Calculated properties

FeCo (Fd-3m, cubic); PBEsol; ħω_p (majority spin): 5.4 eV; density of states at the Fermi energy in the majority spin channel: 0.16 per eV per atom; e–ph coupling parameter λ_maj of majority-spin electrons: 0.081; majority-spin transport electron-phonon coupling constant: 0.077; spin-resolved plasma frequency (minority channel): 3.9 eV; minority-spin DOS at EF: 0.87 per eV per atom
1T-Ta2CS2 (P-3m1); PBEsol + spin-orbit coupling; intraband plasma frequency Ωp: 3.9 eV; ⟨v_F²⟩^(1/2): 0.63 ×10⁶ m/s; ħω_ln: 19 meV; Allen–Dynes root-mean-square phonon frequency ω2: 32 meV; product λ⟨ω²⟩ of electron-phonon coupling strength and mean-square phonon energy: 510 meV²; phonon energy ħω where cumulative λ(ω) reaches λ/2: 15 meV
Sc4AsP3 (Cmmm, orthorhombic); r2SCAN; plasma frequency along the a axis: 2.5 eV; Drude plasma frequency along b: 2.6 eV; ħω_p,c: 2.5 eV
V5B6 (Cmmm, orthorhombic); r2SCAN; intraband plasma frequency Ωp: 4.2 eV; ⟨v_F²⟩^(1/2): 0.42 ×10⁶ m/s; total DOS at the Fermi level (both spins): 0.34 per eV per atom; dimensionless electron–phonon coupling (EPC) strength λ: 0.24; transport electron-phonon coupling constant: 0.25; median phonon energy weighted by α_tr²F(ω)/ω: 39 meV
LaRhIn5 (P4/mmm, tetragonal); r2SCAN; intraband plasma frequency Ωp: 4.7 eV; ⟨v_F²⟩^(1/2): 0.81 ×10⁶ m/s; total DOS at the Fermi level (both spins): 0.32 per eV per atom; dimensionless electron–phonon coupling (EPC) strength λ: 0.26; transport electron-phonon coupling constant: 0.27; median phonon energy weighted by α_tr²F(ω)/ω: 12 meV
Nb2BN (Cmcm, orthorhombic); r2SCAN; intraband plasma frequency Ωp: 4.8 eV; ⟨v_F²⟩^(1/2): 0.58 ×10⁶ m/s; ħω_ln: 25 meV; Allen–Dynes root-mean-square phonon frequency ω2: 36 meV; product λ⟨ω²⟩ of electron-phonon coupling strength and mean-square phonon energy: 730 meV²; phonon energy ħω where cumulative λ(ω) reaches λ/2: 23 meV
dicobalt boride (Fddd, orthorhombic); PBEsol; ħω_p (majority spin): 2.9 eV; density of states at the Fermi energy in the majority spin channel: 0.25 per eV per atom; e–ph coupling parameter λ_maj of majority-spin electrons: 0.26; majority-spin transport electron-phonon coupling constant: 0.26; spin-resolved plasma frequency (minority channel): 1.4 eV; minority-spin DOS at EF: 0.59 per eV per atom
Sr2MgZn7 (P-4m2, tetragonal); r2SCAN; intraband plasma frequency Ωp: 5.8 eV; ⟨v_F²⟩^(1/2): 0.74 ×10⁶ m/s; ħω_ln: 9.3 meV; Allen–Dynes root-mean-square phonon frequency ω2: 13 meV; product λ⟨ω²⟩ of electron-phonon coupling strength and mean-square phonon energy: 94 meV²; phonon energy ħω where cumulative λ(ω) reaches λ/2: 10 meV
BaPd5 (P6/mmm, hexagonal); r2SCAN; intraband plasma frequency Ωp: 4.2 eV; ⟨v_F²⟩^(1/2): 0.38 ×10⁶ m/s; total DOS at the Fermi level (both spins): 0.90 per eV per atom; dimensionless electron–phonon coupling (EPC) strength λ: 0.38; transport electron-phonon coupling constant: 0.42; median phonon energy weighted by α_tr²F(ω)/ω: 9.6 meV
Ir2ZnAl (P4/mmm); r2SCAN; plasma frequency along the a axis: 7.1 eV; ħω_p,c: 6.6 eV
Ba3Al5 (P63/mmc, hexagonal); r2SCAN; plasma frequency along the a axis: 2.2 eV; ħω_p,c: 2.9 eV
hexagonal titanium diboride; r2SCAN; intraband plasma frequency Ωp: 3.8 eV; ⟨v_F²⟩^(1/2): 0.59 ×10⁶ m/s; total DOS at the Fermi level (both spins): 0.13 per eV per atom; dimensionless electron–phonon coupling (EPC) strength λ: 0.12; transport electron-phonon coupling constant: 0.13; median phonon energy weighted by α_tr²F(ω)/ω: 42 meV